DFT results

Task: estimate the r²SCAN+rVV10 result for the etch step (*O)3SiF + CHF3(g) → (*O)2SiF2 + *OCHF2 (CHF3 breaking the Si-O back bond) on hydroxylated α-cristobalite SiO<sub>2</sub>(101) (4.9 OH/nm², single silanols) (in-plane cell area of 1.63 nm²).
Answer: computed gap of the thin slab with its surface states (before the step) 6.68 eV, computed gap of the thin slab with its surface states (at the transition state) 2.51 eV and computed gap of the thin slab with its surface states (with the products adsorbed) 6.64 eV

Q: What does HSE06-D3(BJ)//r²SCAN+rVV10 give for the reaction O-H* + SiH3(NiPr2) → O-SiH3* + HNiPr2 (first ligand exchange) on Si(100)-2×1 slab with one OH on every dimer atom on one side of the row and one H on every dimer atom on the other (simulation cell of area 1.18 nm²) (remark: its k-points omit Γ, so the gap may be too wide)?
A: The computed gap of the thin slab with its surface states (before the step) is 1.99 eV, the highest occupied level of the slab (before the step, relative to vacuum) is -5.25 eV, the lowest unoccupied level of the slab (before the step, relative to vacuum) is -3.26 eV, the computed gap of the thin slab with its surface states (at the transition state) is 1.95 eV, the computed gap of the thin slab with its surface states (after the step, with any gaseous product gone) is 1.99 eV and the highest occupied level of the slab (after the step, with any gaseous product gone, relative to vacuum) is -5.28 eV.

Q: What does r²SCAN+rVV10 give for the etch step (*N)2(*NH)Si(NH2) + H2O(g) → (*N)(*NH)Si(NH2)(OH) + *NH (H2O breaking the Si-N back bond (to *N)) on amorphous Si3N4 with 4.3 NH2 and 4.3 NH per nm² (at the Si that starts bonded to N at 1.71, N at 1.71, N at 1.81 and N at 1.85 Å, whose 1.85 Å bond breaks, 1.16 nm² cell) (remark: one patch of a glass that a learned potential made; one site of one small amorphous model; the surface is metastable, as it has a lower form)?
A: The computed gap of the thin slab with its surface states (before the step) is 3.74 eV and the computed gap of the thin slab with its surface states (at the transition state) is 3.80 eV.